First-principles data

When a Ga atom (neighbours O at 1.90, 1.91, 1.94, 1.94 and 1.94 Å; nearest metal Ga at 2.88 Å; 2.41 Å from the defect) at interstitial H (charge +1; as a hydroxyl; nearest metals Zn at 2.3 Å, Ga at 2.4 Å, Ga at 2.9 Å, Zn at 3.0 Å and Ga at 3.1 Å) in amorphous ternary oxide containing gallium and zinc in a mole ratio of 2 to 1 is calculated with HSE06 on r²SCAN geometries (remark: such values missed their lab check; a learned potential made the glass; includes a lasting rearrangement of the glass), the ⁷¹Ga quadrupole coupling C_Q (eQV_zz/h) is -13.2 MHz and the electric field gradient asymmetry parameter is 0.76.

When a neutral S atom on N's site in AlN(11$\bar{2}$0) (clean surface) (1.07 nm² cell) is calculated with r²SCAN+rVV10 (remark: the reference has a trapped carrier, so it depends on that one's depth), the change in the cell's outward dipole (with S in the top atomic layer, from the slab with S in the fifth atomic layer) is 0.66 e Å, the change in the cell's outward dipole (with S in the second atomic layer, from the slab with S in the fifth atomic layer) is 0.55 e Å, the change in the cell's outward dipole (with S in the third atomic layer, from the slab with S in the fifth atomic layer) is 0.38 e Å and the change in the cell's outward dipole (with S in the fourth atomic layer, from the slab with S in the fifth atomic layer) is 0.17 e Å.

We ran HSE06 on r²SCAN geometries on a Zn atom (bonded to 4 O at 1.91 to 2.28 Å) in amorphous ternary oxide containing gallium and zinc in a mole ratio of 1 to 5 (defect-free, quenched sample 6) (remark: such values missed their lab check; a learned potential made the glass) and found that its ⁶⁷Zn quadrupolar coupling constant C_Q is 30.6 MHz.

When the reaction (Cp)* → cyclo[CCHCHCHCH]* + H* on Ir(100) is calculated with RPBE//rev-vdW-DF2, the reaction barrier measured from the adsorbed reactant is 1.33 eV.

When a Ca dopant on a Ti site in TiC (titanium monocarbide) (space group Fm$\bar{3}$m) is calculated with optB86b-vdW on r²SCAN geometries (remark: not checked against measurements), the defect formation energy of dissolved Ca, chemical potentials fixed by bulk Ca and bulk Ti is 5.36 eV.

When H interstitial in an amorphous In-Sb mixed oxide (In:Sb = 5:1 by moles of metal) (charge +1, as a hydroxyl whose O is bonded to Sb at 2.03 Å, In at 2.35 Å, with the next O 1.8 Å from H) is calculated with r²SCAN (remark: a learned potential made the glass; this method's wavenumbers just missed their lab check), the O-H stretching mode frequency (harmonic) is 3296 cm^-1, the O-H bond length is 0.988 Å and the Bader net charge on hydrogen is 0.62 e.

When the Zn–vacancy complex (Zn$_{Ga}$–V$_{As}$) in zinc-blende gallium(III) arsenide (space group F$\bar{4}$3m) (charge -1, spin 1/2, about Cs symmetry) is calculated with DD-PBE0 on HSE06 geometries (remark: this charge is never the stable one), the total spin population on the As atoms is 0.36 electrons, the total spin population on the Ga atoms is 0.64 electrons and the total spin population on the Zn atoms is 0.01 electrons.

When HCl-induced Ti–N bond rupture in the oxidized titanium nitride surface model Ti(OH)$_{3}$-NH$_{2}$ under aqueous conditions (3 further explicit waters, etchant at 1 mol/L, its parts already together, a path on which the metal first binds the new group) is calculated with LC-ωPBE-D3(BJ)/SMD//B3LYP-D4 (remark: this method missed its lab check; the change with temperature is unreliable; the metal has fewer neighbors than in many solids, so may react far more easily than its film; the metal may hold too few waters; ωB97M-V's barriers on metals are below measured ones), the decadic logarithm of the Eyring–Polanyi rate per bond in s⁻¹ at 80 °C with the pre-formed etchant complex at 1 mol dm⁻³ is 6.1.

When Hf on Zr's site next to Mg on Zr's site in monoclinic ZrO2 (space group P21/c) (charge -1, spin 1/2, about C1 symmetry, nucleus: Zr with 7 O at 2.05 to 2.26 Å, 4.73 Å from the atom with the most spin) is calculated with r²SCAN on HSE06 geometries (remark: this charge is never the stable one), the quadrupole interaction constant eQV_zz/h for zirconium-91 is -25.1 MHz and the spin density integrated over the atom's Voronoi cell is 0.001 electrons.

When a surface Si atom (bonded to 3 C, and to N of the adsorbate; 0.1 Å below the adsorbate-free surface's top heavy atom) beside reacted SiMe3(NMe2) (split into C4H12NSi (on C and Si) and CH3 (on Si)) on bare 4H-SiC(11$\bar{2}$0) (coverage 0.93 per nm²) is calculated with r²SCAN on r²SCAN+rVV10 geometries (remark: other products may be lower), the Si Bader charge (ground state) is 2.81 e and the Bader atomic charge q(Si) in the core-hole final state, hole charge counted is 2.03 e.

When an O atom (bonded to 2 In and 2 Zn; 3.99 Å from the defect) at interstitial H (charge -1; as a hydroxyl; nearest metals Zn at 2.4 Å, Zn at 2.6 Å, In at 2.7 Å, In at 2.8 Å and In at 2.8 Å) in amorphous ternary oxide containing indium and zinc in a mole ratio of 2 to 1 is calculated with LAK on r²SCAN geometries (remark: such values missed their lab check; a learned potential made the glass; it may ionize in a larger cell; metals trap two of the electrons, and in HSE06 such forms are almost never as stable as charge +1; the sign means little, as η is near 1), the ¹⁷O QCC (C_Q) is 2.08 MHz.

When the band of the C-H stretch of CH3 bonded to three Mo (the 2nd highest in wavenumber of 3 such; one mode per cell) at the reacting site after the step InMe3 → InMe2* + Me* on Mo(110) with no preadsorbed species (1.1 nm² cell) is calculated with rev-vdW-DF2 (remark: such values missed their lab check in r2SCAN+rVV10; the product may have lower forms), the harm. freq. is 2679 cm^-1.

We ran rev-vdW-DF2//r²SCAN+rVV10 on the reaction O-H* + O-Pd(acac)* → (O)2Pd* + Hacac (later ligand exchange; following O-H* + Pd(acac)2 → O-Pd(acac)* + Hacac; the grafted Pd is bonded to one O and one OH of the surface) on a-SiO$_{2}$ surface with an areal OH density of 4.1 × 10¹⁴ cm⁻² (1.45 nm² cell) (remark: r2SCAN+rVV10 missed its lab check on barriers; may be largely strain; one patch of a glass that a learned potential made; the path ends above the lowest product, and the step's own rise may be far lower) and found that its overall barrier height including desorption, max(E$_{j}$ − E$_{i}$) over all states i and later states j is 3.44 eV.

We ran r²SCAN on a Ga atom (bonded to 4 O; 3.29 Å from the defect) at an O vacancy (charge +2; the missing O was bonded to 3 Ga; nearest metals Ga at 2.4 Å, Ga at 2.7 Å, Ga at 2.9 Å, Ga at 3.3 Å and Ga at 3.5 Å) in amorphous 1:4:1 indium-gallium-zinc oxide (remark: not checked against measurements; a learned potential made the glass; without the cell's charged background, about 0.2 eV higher per unit of positive charge; with the core hole its sign may differ) and found that its Ga 1s BE shift (initial state only) vs. mean Ga BE of the defect-free film is -0.10 eV and its defect-induced initial-state shift in the Ga 1s binding energy of the same atom is 0.02 eV.

We ran RPBE//rev-vdW-DF2 on RuCl2(CO)3 on Al/Ru-terminated RuAl(110) (remark: the same calculation in rev-vdW-DF2 missed its lab check) and found that its adsorbate binding energy (negative = attractive) is -2.70 eV and its formation energy w.r.t. Ru(s) + CH$_{4}$(g) + H$_{2}$O(g) + HCl(g) + H$_{2}$(g) is 3.40 eV.

We ran HISS + transition-state theory with r²SCAN prefactors on H interstitial in amorphous In-Sn-Zn-O (In:Sn:Zn = 4:1:1) (mean over sites) (remark: a learned potential made the glass; not checked against measurements; in r2SCAN it would probably ionise first at some sites; a larger cell would probably lower r2SCAN's barrier at some sites) and found that its log10 of the hop rate (s⁻¹) for the lowest-barrier H jump between metal atoms, charge state -1, 100 °C is 2.3, its log10 of the hop rate (s⁻¹) for the lowest-barrier H jump between metal atoms, charge state -1, 250 °C is 5.4 and its log10 of the hop rate (s⁻¹) for the lowest-barrier H jump between metal atoms, charge state -1, 400 °C is 7.2.

When a Hf dopant on a Sr site in Aurivillius-phase SBT (space group Cmc2$_{1}$) is calculated with DD-RSH-CAM (remark: a further charge may be stable), the upper limit of the stable charge-state range is 2 e and the minimum stable charge q$_{min}$ is 0.00 e.

We ran ωB97M-V/C-PCM//B3LYP-D4 with no outer waters and a literature proton hydration energy on the aqueous equilibrium [Ru(H2PO4)2(H2O)4]⁺ ⇌ [Ru(H2PO4)2(OH)(H2O)3] + H⁺ (ligand, in any protonation state: phosphate) (remark: the same calculation in ωB97M-V/SMD missed its lab check) and found that its pK_a at 25 °C is -2.6.

We ran r²SCAN-D4//ωB97X-D3(BJ) on the bimolecular gas-phase exchange HfH$_{3}$(CH$_{3}$O) + AlH$_{3}$ → HfH$_{4}$ + AlH$_{2}$(CH$_{3}$O) (remark: not checked against measurements) and found that its heat of reaction ΔH at 298 K is 88.2 kJ mol⁻¹.

We ran r²SCAN+rVV10 on Mg in an interstitial position in gallium aluminum antimonide (GaAlSb$_{2}$) (space group P$\bar{4}$m2) (an ordered alloy) and found that its Bader charge of the Mg atom in charge state +2 is 1.63 e.

We ran TASK on r²SCAN geometries on CdTe (F-43m) with As on 6.25% of the Te sites (9.0×10²⁰ cm⁻³) (periodic array of neutral dopants, at the undoped r2SCAN+rVV10 lattice, no spin-orbit coupling) (remark: the same calculation in HSE06 missed its lab check) and found that its calculated shift in bandgap energy from the undoped to the doped crystal (host-like band edges) is -0.106 eV.

When an N vacancy near the interface of SiO2 on GaN(1-100) (1.7 Å into the GaN from interface 1, at a site bonded to 4 Ga) is calculated with TASK (remark: one site in one model; includes a wider rearrangement of the stack; the same calculation in HSE06 missed its lab check), the effective U for charge state -1 is 1.01 eV and the effective U for charge state -2 is 0.45 eV.

We ran r²SCAN on a Ga atom (bonded to 4 O; 3.53 Å from the defect) at an O vacancy (charge 0; the missing O was bonded to 1 In and 2 Ga; nearest metals Ga at 1.5 Å, In at 2.1 Å, Ga at 2.1 Å, In at 3.0 Å and In at 3.5 Å) in amorphous In-Ga oxide (In:Ga = 2:1) (remark: not checked against measurements; a learned potential made the glass; with the core hole its sign may differ) and found that its Ga 1s BE shift (initial state only) vs. mean Ga BE of the defect-free film is 0.38 eV and its defect-induced initial-state shift in the Ga 1s binding energy of the same atom is 0.12 eV.

When HI adsorbed on the I-precovered (5.6 nm⁻²), Si-terminated (112) surface of tetragonal MoSi$_{2}$ (1.24 nm² cell) is calculated with optB88-vdW//rev-vdW-DF2 (remark: the same calculation in rev-vdW-DF2 missed its lab check on clean surfaces; the surface itself rearranges; the search may have missed a lower arrangement of the layer), the adsorbate binding energy (negative = attractive) is -0.30 eV.

When an N atom (bonded to 5 Ti at 2.04 to 2.11 Å; 2.1 Å from the defect's centre; 2.2 Å into the electrode from the electrode's outer plane) at a Ti vacancy (in the electrode's outer plane) in a stack of amorphous SiO2 between TiN(001) electrodes with 1.7 more O per nm² is calculated with PBEsol ΔSCF on r²SCAN geometries (remark: atoms' shifts narrowly missed their lab check; one small model of the interface), the N 1s XPS peak position in binding energy (E$_{F}$ = 0, calibrated to one measured peak) is 396.90 eV, the ΔBE of N 1s (reference: mean line inside the electrode, defect absent) is -0.54 eV, the N 1s ΔBE (initial-state part, ref. mean BE inside the electrode without the defect) is -0.55 eV and the final-state contribution to the N 1s core-level shift relative to the mean line inside the electrode without the defect is 0.01 eV.

When the reaction Si(SiH$_{3}$)(OH)$_{2}$-SiH$_{3}$ + F⁻ (Si-Si cleavage, aqueous, Si cluster model) (4 further explicit waters, etchant at 1 mol/L, associative path) is calculated with r²SCAN-D4/SMD//B3LYP-D4 (remark: this method missed its lab check; the change with temperature is unreliable), the common logarithm of the transition-state theory (TST) rate per bond per second in 1 molar etchant at 80 °C is 5.6.

When diffusion of the pair of substitutional Pd and a vacancy on Ni sites along the Σ3 (112)[1$\bar{1}$0] symmetric tilt grain boundary in CsCl-type NiAl is calculated with RPBE (remark: not checked against measurements), the E$_{seg}$ relative to the same defect in bulk NiAl (negative = bound) is -0.24 eV.

We ran ωB97M-V//r²SCAN+rVV10 on the reaction O-AlMe(OiPr)* + H2O → O-Al(OH)(OiPr)* + CH4 (co-reactant's ligand exchange; following O-H* + AlMe2(OiPr) → O-AlMe(OiPr)* + CH4; the grafted Al is bonded to one O and one OH of the surface) on hydroxylated hexagonal La$_{2}$O$_{3}$(0001) (10.0 OH nm⁻²) (1.20 nm² cell) (remark: r2SCAN+rVV10 missed its lab check on barriers) and found that its activation barrier from the adsorbed state is 1.26 eV, its transition-state energy relative to the separated reactants is 0.56 eV and its reverse reaction barrier relative to the adsorbed product state is 2.31 eV.

We ran binary-encounter-Bethe (BEB) theory on G0W0 levels//ωB97X-D3(BJ) on gaseous Ga(SH) (name: (sulfanyl)gallium) (remark: this method missed its lab check) and found that its peak electron-impact TICS is 8.15 Å².

We ran r²SCAN on HSE06 geometries on the As–As complex (As$_{N}$–As$_{N}$) in hexagonal gallium(III) nitride (charge +1, spin 1/2, about Cs symmetry, nucleus: Ga with 3 N at 1.92 Å and 1 As at 2.34 Å, 2.34 Å from the atom with the most spin, mean of 2 alike) (remark: the isotropic part lacks core polarization; in a test radical the isotropic part was over 25% off the all-electron value) and found that its isotropic hyperfine parameter a(⁶⁹Ga) is 101 MHz and its anisotropic part (A∥ − a$_{iso}$)/2 of the ⁶⁹Ga hyperfine interaction is 25.9 MHz.

We ran HSE06 on the C–Lu complex (C$_{O}$–Lu$_{Hf}$) in monoclinic hafnia (space group P2$_{1}$/c) (charge 0, spin 1/2, on the O site with 3 Hf at a mean 2.08 Å, about C1 symmetry, nucleus: O with 3 Hf at 2.05 to 2.09 Å, 2.76 Å from the atom with the most spin) and found that its ¹⁷O isotropic hyperfine coupling constant is -12.5 MHz, its A$_{dip}$(¹⁷O) (A∥ = A$_{iso}$ + 2A_dip) is -4.53 MHz, its ¹⁷O NQCC is -0.93 MHz, its asymmetry parameter η is 0.76, its spin density integrated over the atom's Voronoi cell is 0.029 electrons and its s contribution to the site's PAW-sphere spin magnetisation is 0.002 electrons.

We ran r²SCAN+rVV10 on the removal of one surface atom as SiBr4(g) on clean Si$_{0.5}$Ge$_{0.5}$(100)-p(2×2) with asymmetric dimers after uptake of 8.2 Br/nm² (1.23 nm² cell) (remark: not checked against measurements; a rebuilt layer, which a real surface needn't reach; an upper bound; one random arrangement of the alloy) and found that its ΔE$_{removal}$ at the most favorable site found, with any ligands drawn from the surface is 2.74 eV.